Nb3MoC2N2 in P3m1, no. 156 was studied in GGA-PBEsol (remark: doubtful: two programs disagree under PBEsol), where its extinction coefficient at 589 nm equals 2.387.
ordered W0.75Mo0.25O3 in I4mm, no. 107 was studied in TASK (remark: doubtful), where its extinction coefficient at 589 nm equals 0.112.
Within LAK, ordered MgSnS0.5Te1.5 in P4mm, no. 99 (remark: doubtful) is found to have an extinction coefficient at 589 nm of 1.240.
ordered TiW0.5Mo0.5S4 in Pmm2, no. 25 was studied in r2SCAN+rVV10 (remark: doubtful), where its extinction coefficient at 589 nm equals 0.681.
Within HSE, ordered In0.25Ga0.75P0.25Sb0.75 in Amm2, no. 38 (-1.5% (100) biaxial strain) (remark: doubtful) is found to have an extinction coefficient at 589 nm of 0.607.
Within r²SCAN, WSn2O6 in P4_2/mnm, no. 136 (remark: doubtful) is found to have an extinction coefficient at 589 nm of 1.100.
Within DFT-LDA, Ta4NbGa3 in I4/mmm (remark: doubtful) is found to have an extinction coefficient at 589 nm of 3.172.
ordered Sr2AlGeAs0.5P0.5 in Pm, no. 6 was studied in r2SCANh (remark: doubtful), where its extinction coefficient at 589 nm equals 1.075.
Cs3SF in Pm-3m, no. 221 (at the lattice parameters of Rb3SF) was studied in evGW@r2SCAN, where its extinction coefficient at 589 nm equals 0.000.
Within GGA-PBEsol, MoNbGe2 in P-6m2, no. 187 (under 5 GPa pressure) (remark: doubtful) is found to have an extinction coefficient at 589 nm of 1.989.
Ti4Co3IrP4 in P-43m, no. 215 (at the lattice parameters of Ti4Co3IrAs4) was studied in r²SCAN (remark: doubtful: two programs disagree under PBEsol), where its extinction coefficient at 589 nm equals 0.744.
ordered PbS0.25Se0.5Te0.25 in Fmmm, no. 69 was studied in MN12-SX (remark: doubtful), where its extinction coefficient at 589 nm equals 0.589.